DFT results

crystal & space group & theory & result \\
\hline
Gd3RhZn2 & P4/mmm & DFT-r2SCAN & single-crystal elastic constant C13 57.46 GPa; single-crystal elastic constant C33 92.52 GPa; single-crystal elastic constant C44 27.98 GPa; maximum site-projected spin moment 7.360 μ_B; ν (Hill average) 0.329; longitudinal sound velocity v$_{l}$ (polycrystalline) 3.547 km/s \\
VIr$_{2}$Rh & P4/mmm & BEEF-vdW & single-crystal elastic constant C13 196.6 GPa; single-crystal elastic constant C33 458.0 GPa; single-crystal elastic constant C44 233.3 GPa; ν (Hill average) 0.228; longitudinal sound velocity v$_{l}$ (polycrystalline) 5.832 km/s; isotropic aggregate V$_{S}$ 3.463 km/s \\
Cd$_{3}$Zn$_{2}$SeTe$_{4}$ & I-4m2 & SG4 & single-crystal elastic constant C13 39.65 GPa; single-crystal elastic constant C33 58.83 GPa; single-crystal elastic constant C44 21.76 GPa; ν (Hill average) 0.342; longitudinal sound velocity v$_{l}$ (polycrystalline) 3.430 km/s; isotropic aggregate V$_{S}$ 1.679 km/s \\
CdHgZn$_{2}$Te$_{4}$ & I-4 & DFT (LDA) & single-crystal elastic constant C13 41.87 GPa; single-crystal elastic constant C33 66.01 GPa; single-crystal elastic constant C44 27.38 GPa; ν (Hill average) 0.324; longitudinal sound velocity v$_{l}$ (polycrystalline) 3.436 km/s; isotropic aggregate V$_{S}$ 1.753 km/s \\
TaRuNiCu & I-4m2 & DFT-PBEsol & single-crystal elastic constant C13 222.4 GPa; single-crystal elastic constant C33 314.1 GPa; single-crystal elastic constant C44 117.9 GPa; free-carrier plasma energy averaged over all directions 4.713 eV; ω$_{p}$ (basal plane) 4.208 eV; Drude plasma energy ħω_p along the c axis 5.589 eV \\
ScZrTaO$_{6}$ & P4$_{2}$nm & DFT-PBEsol & single-crystal elastic constant C13 144.1 GPa; single-crystal elastic constant C33 449.5 GPa; single-crystal elastic constant C44 93.08 GPa; ν (Hill average) 0.300; longitudinal sound velocity v$_{l}$ (polycrystalline) 7.315 km/s; isotropic aggregate V$_{S}$ 3.907 km/s \\
Fe$_{2}$RuGa$_{3}$ & P4/mmm & DFT-PBEsol & single-crystal elastic constant C13 170.9 GPa; single-crystal elastic constant C33 287.2 GPa; single-crystal elastic constant C44 125.4 GPa; maximum site-projected spin moment 0.814 μ_B; ν (Hill average) 0.300; longitudinal sound velocity v$_{l}$ (polycrystalline) 5.731 km/s \\
Ca$_{4}$PSbO & I4mm & DFT-PBEsol & single-crystal elastic constant C13 27.98 GPa; single-crystal elastic constant C33 93.89 GPa; single-crystal elastic constant C44 34.66 GPa; ν (Hill average) 0.219; longitudinal sound velocity v$_{l}$ (polycrystalline) 5.645 km/s; isotropic aggregate V$_{S}$ 3.385 km/s \\
MgHfZn & I4mm & DFT-PBEsol & single-crystal elastic constant C13 56.89 GPa; single-crystal elastic constant C33 110.9 GPa; single-crystal elastic constant C44 71.30 GPa; free-carrier plasma energy averaged over all directions 4.405 eV; ω$_{p}$ (basal plane) 5.096 eV; Drude plasma energy ħω_p along the c axis 2.505 eV \\
LiSrP & P4/nmm & DFT-PBEsol & single-crystal elastic constant C13 32.11 GPa; single-crystal elastic constant C33 62.27 GPa; single-crystal elastic constant C44 35.04 GPa; ν (Hill average) 0.215; longitudinal sound velocity v$_{l}$ (polycrystalline) 5.298 km/s; isotropic aggregate V$_{S}$ 3.191 km/s \\
V2MoRu & P4/mmm & DFT-r2SCAN & single-crystal elastic constant C13 153.2 GPa; single-crystal elastic constant C33 475.0 GPa; single-crystal elastic constant C44 98.49 GPa; ν (Hill average) 0.299; longitudinal sound velocity v$_{l}$ (polycrystalline) 6.836 km/s; isotropic aggregate V$_{S}$ 3.662 km/s \\
RbKZn2Sb2 & P-3m1 & DFT-PBEsol & single-crystal elastic constant C13 8.70 GPa; single-crystal elastic constant C33 32.58 GPa; single-crystal elastic constant C44 12.65 GPa; ν (Hill average) 0.220; longitudinal sound velocity v$_{l}$ (polycrystalline) 3.543 km/s; isotropic aggregate V$_{S}$ 2.123 km/s \\
ordered Mg$_{0.2}$Zn$_{0.8}$Se & I-4m2 & DFT-PBEsol & single-crystal elastic constant C13 50.39 GPa; single-crystal elastic constant C33 83.24 GPa; single-crystal elastic constant C44 32.16 GPa; ν (Hill average) 0.322; longitudinal sound velocity v$_{l}$ (polycrystalline) 4.378 km/s; isotropic aggregate V$_{S}$ 2.244 km/s \\
Hf$_{2}$GaN & R3m & DFT-PBEsol & single-crystal elastic constant C13 105.3 GPa; single-crystal elastic constant C33 280.3 GPa; single-crystal elastic constant C44 112.2 GPa; free-carrier plasma energy averaged over all directions 4.217 eV; ω$_{p}$ (basal plane) 4.631 eV; Drude plasma energy ħω_p along the c axis 3.233 eV \\
Ba$_{3}$S$_{2}$Se & P-3m1 & DFT-PBEsol & single-crystal elastic constant C13 32.80 GPa; single-crystal elastic constant C33 67.20 GPa; single-crystal elastic constant C44 33.77 GPa; ν (Hill average) 0.264; longitudinal sound velocity v$_{l}$ (polycrystalline) 4.066 km/s; isotropic aggregate V$_{S}$ 2.303 km/s \\
MgMoRu$_{2}$ & P4/mmm & DFT-PBEsol & single-crystal elastic constant C13 122.9 GPa; single-crystal elastic constant C33 243.8 GPa; single-crystal elastic constant C44 101.9 GPa; free-carrier plasma energy averaged over all directions 4.432 eV; ω$_{p}$ (basal plane) 5.022 eV; Drude plasma energy ħω_p along the c axis 2.912 eV \\
Sr$_{2}$SiO$_{4}$ & I4/mmm & DFT-PBEsol & single-crystal elastic constant C13 88.65 GPa; single-crystal elastic constant C33 252.1 GPa; single-crystal elastic constant C44 74.68 GPa; ν (Hill average) 0.248; longitudinal sound velocity v$_{l}$ (polycrystalline) 6.871 km/s; isotropic aggregate V$_{S}$ 3.979 km/s \\
AlSnTe3 & P-31m & DFT (LDA) & single-crystal elastic constant C13 9.27 GPa; single-crystal elastic constant C33 27.58 GPa; single-crystal elastic constant C44 1.16 GPa; ν (Hill average) 0.347 \\
Rb$_{2}$CdF$_{4}$ & I4/mmm & DFT-PBEsol & single-crystal elastic constant C13 25.94 GPa; single-crystal elastic constant C33 73.95 GPa; single-crystal elastic constant C44 12.51 GPa; ν (Hill average) 0.323; longitudinal sound velocity v$_{l}$ (polycrystalline) 3.780 km/s; isotropic aggregate V$_{S}$ 1.932 km/s \\
Ba$_{2}$CuZn & R3m & DFT-PBEsol & single-crystal elastic constant C13 7.55 GPa; single-crystal elastic constant C33 18.86 GPa; single-crystal elastic constant C44 4.38 GPa; free-carrier plasma energy averaged over all directions 3.618 eV; ω$_{p}$ (basal plane) 3.922 eV; Drude plasma energy ħω_p along the c axis 2.914 eV \\
Y$_{3}$CoZn$_{2}$ & P4/mmm & DFT-HSE06 & single-crystal elastic constant C13 45.09 GPa; single-crystal elastic constant C33 96.37 GPa; single-crystal elastic constant C44 52.13 GPa; maximum site-projected spin moment 1.734 μ_B; ν (Hill average) 0.233; longitudinal sound velocity v$_{l}$ (polycrystalline) 4.540 km/s \\
Cu$_{3}$Ir & I4/mmm & DFT-PBEsol & single-crystal elastic constant C13 194.8 GPa; single-crystal elastic constant C33 256.9 GPa; single-crystal elastic constant C44 103.7 GPa; free-carrier plasma energy averaged over all directions 3.474 eV; ω$_{p}$ (basal plane) 3.840 eV; Drude plasma energy ħω_p along the c axis 2.592 eV \\
CsAgH$_{3}$ & I4/mmm & DFT-r2SCAN & single-crystal elastic constant C13 10.85 GPa; single-crystal elastic constant C33 21.90 GPa; single-crystal elastic constant C44 10.72 GPa; ν (Hill average) 0.261; longitudinal sound velocity v$_{l}$ (polycrystalline) 2.320 km/s; isotropic aggregate V$_{S}$ 1.320 km/s \\
RhAlF$_{6}$ & R-3 & DFT-HSE06 & single-crystal elastic constant C13 39.12 GPa; single-crystal elastic constant C33 132.6 GPa; single-crystal elastic constant C44 76.91 GPa; ν (Hill average) 0.100; longitudinal sound velocity v$_{l}$ (polycrystalline) 5.054 km/s; isotropic aggregate V$_{S}$ 3.370 km/s \\